Computed values

1. L12 MgAg$_3$(1 1 1) surface (space group Pm$\bar{3}$m), slab thickness = 4.7 Å: PET-OMat-S (machine-learned potential) γ$_{surf}$ 0.7 J/m²
2. CrCS (space group Pmn21), (100) surface, 4.3 Å film: SevenNet-l3i5 (machine-learned potential) γ$_{surf}$ 0.8 J/m²
3. RbHg2 (space group Imma), (100) surface, 8.0 Å film: DFT (r2SCAN) (remark: doubtful: it includes the strain energy of another functional's geometry) γ$_{surf}$ 0.3 J/m²
4. WGeSi (space group Cmcm), (100) surface, 9.3 Å film: DFT-PBEsol (remark: doubtful: it includes the strain energy of another functional's geometry) γ$_{surf}$ 2.2 J/m²
5. rhombohedral NaYbS$_2$(11$\bar{2}$0) surface (space group R$\bar{3}$m), slab thickness = 3.9 Å: DFT-PBEsol γ$_{surf}$ 0.7 J/m²
6. trigonal Co$_2$NiSi$_6$(11$\bar{2}$0) surface (space group P$\bar{3}$m1), slab thickness = 7.5 Å: rev-vdW-DF2 (remark: doubtful: it includes the strain energy of another functional's geometry) γ$_{surf}$ 1.8 J/m²
7. B3 TiC(1 1 0) surface, slab thickness = 11.7 Å: r2SCAN+rVV10 (remark: doubtful: it includes the strain energy of another functional's geometry) γ$_{surf}$ 2.3 J/m² [measured: TiC (Fm-3m): mean surface energy = 1.19 J/m² (face)]
8. monoclinic ordered Mg$_{0.4}$Cd$_{0.4}$Hg$_{0.2}$Te$_{0.2}$Se$_{0.8}$(1 0 0) surface (space group C2), slab thickness = 9.7 Å: DFT-PBEsol γ$_{surf}$ 0.6 J/m²
9. rock-salt KCl (space group Fm-3m), (001) surface, 9.4 Å film: DFT (r2SCAN) (remark: doubtful: it includes the strain energy of another functional's geometry) γ$_{surf}$ 0.1 J/m² [measured: surface energy = 0.11 J/m² (single crystal, (001) face, 298 K, in air, cleavage)]
10. HgCdSTe (space group P3m1), (11-20) surface, 8.7 Å film: DFT-PBEsol γ$_{surf}$ 0.2 J/m²
11. stishovite (SiO2) (space group P42/mnm), (100) surface, 4.2 Å film: DFT-PBEsol γ$_{surf}$ 1.2 J/m² [measured: SiO2 (phase not stated): mean surface energy = 0.287 J/m² (surface free energy in vacuo)]
12. trigonal B$_2$PSb(11$\bar{2}$0) surface (space group P3m1), slab thickness = 6.9 Å: SevenNet-0 (machine-learned potential) γ$_{surf}$ 0.6 J/m²